First-principles data

lithium thiophosphate in #31 was studied in DFT-r2SCAN, where its rms displacement at 298 K (Li, a) equals 0.156 Å, its rms displacement at 298 K (Li, b) equals 0.156 Å, its rms displacement at 298 K (Li, c) equals 0.162 Å, its rms displacement at 298 K (P, a) equals 0.108 Å, its rms displacement at 298 K (P, b) equals 0.105 Å and its rms displacement at 298 K (P, c) equals 0.107 Å.

Ba6Te3Se2S in #12 was studied in r2SCAN+rVV10, where its rms displacement at 298 K (Se, a) equals 0.111 Å, its rms displacement at 298 K (Se, b) equals 0.107 Å, its rms displacement at 298 K (Se, c) equals 0.109 Å, its rms displacement at 298 K (S, a) equals 0.113 Å, its rms displacement at 298 K (S, b) equals 0.114 Å and its rms displacement at 298 K (S, c) equals 0.115 Å.

KSn2(PO4)3 in #148 was studied in DFT-r2SCAN, where its rms displacement at 298 K (O, c) equals 0.101 Å and its rms displacement at 298 K (O, perpendicular to c) equals 0.101 Å.

β-HfNBr in R-3m was studied in r2SCAN+rVV10, where its rms displacement at 298 K (Hf, c) equals 0.072 Å, its rms displacement at 298 K (Hf, perpendicular to c) equals 0.061 Å, its rms displacement at 298 K (N, c) equals 0.077 Å, its rms displacement at 298 K (N, perpendicular to c) equals 0.070 Å, its rms displacement at 298 K (Br, c) equals 0.084 Å and its rms displacement at 298 K (Br, perpendicular to c) equals 0.089 Å.

Within DFT-r2SCAN, Sc2CrTeO8 in #65 is found to have a rms displacement at 298 K (Sc, a) of 0.067 Å, a rms displacement at 298 K (Sc, b) of 0.071 Å, a rms displacement at 298 K (Sc, c) of 0.055 Å, a rms displacement at 298 K (Cr, a) of 0.053 Å, a rms displacement at 298 K (Cr, b) of 0.065 Å and a rms displacement at 298 K (Cr, c) of 0.055 Å.

Within r2SCAN+U, CuFe2(AsO4)2(OH)2 in #2 is found to have a rms displacement at 298 K (H, a) of 0.124 Å, a rms displacement at 298 K (H, b) of 0.200 Å, a rms displacement at 298 K (H, c) of 0.154 Å, a rms displacement at 298 K (As, a) of 0.072 Å, a rms displacement at 298 K (As, b) of 0.073 Å and a rms displacement at 298 K (As, c) of 0.074 Å.

Within DFT-r2SCAN, Cu6GeWS8 in P63mc is found to have a rms displacement at 298 K (S, c) of 0.092 Å and a rms displacement at 298 K (S, perpendicular to c) of 0.095 Å.

Within DFT-r2SCAN, Sr2PtInO6 in #14 is found to have a rms displacement at 298 K (In, a) of 0.064 Å, a rms displacement at 298 K (In, b) of 0.064 Å, a rms displacement at 298 K (In, c) of 0.064 Å, a rms displacement at 298 K (O, a) of 0.090 Å, a rms displacement at 298 K (O, b) of 0.096 Å and a rms displacement at 298 K (O, c) of 0.092 Å.

zinc chromate in #63 was studied in DFT-r2SCAN, where its rms displacement at 298 K (Zn, a) equals 0.089 Å, its rms displacement at 298 K (Zn, b) equals 0.089 Å, its rms displacement at 298 K (Zn, c) equals 0.081 Å, its rms displacement at 298 K (Cr, a) equals 0.065 Å, its rms displacement at 298 K (Cr, b) equals 0.073 Å and its rms displacement at 298 K (Cr, c) equals 0.080 Å.

Within r2SCAN+U, Ca3Mg2Fe(CO3)6 in #2 is found to have a rms displacement at 298 K (O, a) of 0.093 Å, a rms displacement at 298 K (O, b) of 0.110 Å and a rms displacement at 298 K (O, c) of 0.098 Å.

Within DFT-r2SCAN, Ba(OH)Br in Pnma is found to have a rms displacement at 298 K (Ba, a) of 0.128 Å, a rms displacement at 298 K (Ba, b) of 0.119 Å, a rms displacement at 298 K (Ba, c) of 0.165 Å, a rms displacement at 298 K (O, a) of 0.132 Å, a rms displacement at 298 K (O, b) of 0.135 Å and a rms displacement at 298 K (O, c) of 0.159 Å.

Within DFT-r2SCAN, RbF·H2O in #62 is found to have a rms displacement at 298 K (H, a) of 0.212 Å, a rms displacement at 298 K (H, b) of 0.179 Å, a rms displacement at 298 K (H, c) of 0.203 Å, a rms displacement at 298 K (F, a) of 0.193 Å, a rms displacement at 298 K (F, b) of 0.148 Å and a rms displacement at 298 K (F, c) of 0.174 Å.

Y2MgZrO6 in #14 was studied in DFT-r2SCAN, where its rms displacement at 298 K (Y, a) equals 0.071 Å, its rms displacement at 298 K (Y, b) equals 0.064 Å, its rms displacement at 298 K (Y, c) equals 0.079 Å, its rms displacement at 298 K (Mg, a) equals 0.070 Å, its rms displacement at 298 K (Mg, b) equals 0.067 Å and its rms displacement at 298 K (Mg, c) equals 0.069 Å.

Within DFT-r2SCAN, Cs4K2CuSi2O8 in #136 is found to have a rms displacement at 298 K (Cs, c) of 0.129 Å, a rms displacement at 298 K (Cs, perpendicular to c) of 0.145 Å, a rms displacement at 298 K (K, c) of 0.134 Å, a rms displacement at 298 K (K, perpendicular to c) of 0.127 Å, a rms displacement at 298 K (Cu, c) of 0.096 Å and a rms displacement at 298 K (Cu, perpendicular to c) of 0.116 Å.

potassium nonahydridorhenate in #189 was studied in DFT-r2SCAN, where its rms displacement at 298 K (K, c) equals 0.162 Å, its rms displacement at 298 K (K, perpendicular to c) equals 0.166 Å, its rms displacement at 298 K (Re, c) equals 0.124 Å, its rms displacement at 298 K (Re, perpendicular to c) equals 0.128 Å, its rms displacement at 298 K (H, c) equals 0.196 Å and its rms displacement at 298 K (H, perpendicular to c) equals 0.213 Å.

Within r2SCAN+rVV10, SrCa2SnSe4 in #10 is found to have a rms displacement at 298 K (Sr, a) of 0.103 Å, a rms displacement at 298 K (Sr, b) of 0.093 Å, a rms displacement at 298 K (Sr, c) of 0.097 Å, a rms displacement at 298 K (Ca, a) of 0.102 Å, a rms displacement at 298 K (Ca, b) of 0.099 Å and a rms displacement at 298 K (Ca, c) of 0.102 Å.